TmWO3(PO4) in P21/c | r²SCAN+rVV10 (remark: 4f moments left out) | net magnetic moment μ 0.00 μB/atom
CoGa2O6Pt in P-1 | r²SCAN+U | net magnetic moment μ 0.00 μB/atom
Al2As2Sn in P2_1/c | r²SCAN+rVV10 | net magnetic moment μ 0.00 μB/atom
Bi7Na15Nd12O36 in P1 | r²SCAN+rVV10 (remark: 4f moments left out) | net magnetic moment μ 0.00 μB/atom
BaYFe4Si4 in P4/mmm | r2SCAN meta-GGA | net magnetic moment μ 0.00 μB/atom
NiSe5Y2Zn in Pm | r²SCAN+rVV10 (remark: the magnetic order is undecided) | net magnetic moment μ 0.00 μB/atom
AlNO4 in P2_1/c | r²SCAN+rVV10 | net magnetic moment μ 0.00 μB/atom
O6Rh2W in P4_2/mnm | r²SCAN+rVV10 | net magnetic moment μ 0.00 μB/atom
Na5SiP3 in P21/c | HSE06 hybrid DFT | net magnetic moment μ 0.00 μB/atom
BaInLiP2 in I-4m2 | HSEsol | net magnetic moment μ 0.00 μB/atom
As6CoFe2Sr3Zn3 in Pmmn | r2SCAN meta-GGA | net magnetic moment μ 0.00 μB/atom
CoIrMn2Si2 in Pmn2_1 | r2SCAN meta-GGA | net magnetic moment μ 1.32 μB/atom